Simulation summary

- V<sub>2</sub>NbFrO<sub>8</sub> in #164: r2SCAN+U Fr phonon band center 41 cm-1, Nb phonon band center 232 cm-1, V phonon band center 423 cm-1, O phonon band center 405 cm-1
- Ba<sub>2</sub>CoB<sub>2</sub>O<sub>6</sub> in #12: r2SCAN+U root-mean-square displacement of Ba along one axis at 0 K 0.037 angstrom, root-mean-square displacement of Co along one axis at 0 K 0.043 angstrom, root-mean-square displacement of B along one axis at 0 K 0.053 angstrom, root-mean-square displacement of O along one axis at 0 K 0.061 angstrom
- Ru<sub>2</sub>MgO<sub>6</sub> in #162, at a temperature of 300 K: r²SCAN cubic anharmonicity of the forces at classical thermal amplitudes as a percentage of the harmonic term 17, 4ph percentage of the scattering rate of heat-carrying modes 4, percent of lattice heat conduction due to interband phonon tunneling 6
- AlPSe<sub>4</sub> in #112: r2SCAN+rVV10 (remark: without LO-TO splitting) highest optical phonon frequency at Γ 480 cm-1
- Zn<sub>2</sub>Dy in #74: r²SCAN rms displacement u<sub>rms</sub> of Dy along [100] at T = 298 K 0.092 angstrom, rms displacement of Dy along the b axis at 298 K 0.084 angstrom, rms thermal displacement of Dy atoms parallel to c at 298 K 0.096 angstrom, rms displacement u<sub>rms</sub> of Zn along [100] at T = 298 K 0.085 angstrom, rms displacement of Zn along the b axis at 298 K 0.113 angstrom, rms thermal displacement of Zn atoms parallel to c at 298 K 0.087 angstrom
- VN in #109: r2SCAN with spin–orbit coupling (remark: The undoped crystal's own electrons and holes change the coefficient by 10 μV/K or more up to 10¹⁹ per cm³ at 300 K, up to 10²⁰ at 600 K and up to 10²⁰ at 900 K, and the second set's often at heavier doping and lower temperature too. Those values hang on the gap, and on giving electrons and holes the same relaxation time. r2SCAN usually makes a gap too narrow. HSE06 gives these bands a gap of 0.34 eV) undoped conductivity σ divided by scattering time τ at 300 K 0.89 ×10¹⁸ per Ω m s, undoped conductivity σ divided by scattering time τ at 600 K 5.2 ×10¹⁸ per Ω m s, undoped conductivity σ divided by scattering time τ at 900 K 12 ×10¹⁸ per Ω m s
- Mn<sub>2</sub>GeS<sub>4</sub> in #62: r²SCAN mean Mn on-site force constant 69 N/m, mean Ge on-site force constant 256 N/m, mean S on-site force constant 129 N/m
- LuCsSe<sub>2</sub> in #166, at a temperature of 600 K: r2SCAN+rVV10 median free path of the heat carriers 8.7 nm, median group velocity v<sub>g</sub> of the heat carriers 1.7 km s⁻¹, thermal-conductivity-weighted median phonon lifetime 5.0 ps
- La<sub>6</sub>BO<sub>6</sub>N<sub>3</sub> in #63, valence-band holes: r2SCAN with spin–orbit coupling (remark: The undoped crystal's own electrons and holes change the coefficient by 10 μV/K or more up to 10¹⁸ per cm³ at 900 K, and the second set's often at heavier doping and lower temperature too. Those values hang on the gap, and on giving electrons and holes the same relaxation time. r2SCAN usually makes a gap too narrow. HSE06 gives these bands a gap of 2.02 eV) peak thermoelectric power factor per relaxation time at 300 K 8.8 ×10¹⁰ W/(m K² s), peak thermoelectric power factor per relaxation time at 600 K 12 ×10¹⁰ W/(m K² s), peak thermoelectric power factor per relaxation time at 900 K 13 ×10¹⁰ W/(m K² s)
- ThGeO4 in I41/amd, electrons: HSE06 with spin–orbit coupling peak thermoelectric power factor per relaxation time at 300 K 2.9 ×10¹⁰ W/(m K² s), peak thermoelectric power factor per relaxation time at 600 K 8.2 ×10¹⁰ W/(m K² s), peak thermoelectric power factor per relaxation time at 900 K 14 ×10¹⁰ W/(m K² s)
- HgHo<sub>2</sub>O<sub>4</sub> in #12: r²SCAN c<sub>v</sub> at 298 K 0.242 J g⁻¹ K⁻¹
- alpha-Ge<sub>3</sub>N<sub>4</sub>, electron transport: r2SCAN with spin–orbit coupling Seebeck coefficient at 600 K and a carrier concentration of 1e+18 cm⁻³ -412 uV/K, Seebeck coefficient at 600 K and a carrier concentration of 1e+19 cm⁻³ -221 uV/K, Seebeck coefficient at 600 K and a carrier concentration of 1e+20 cm⁻³ -75 uV/K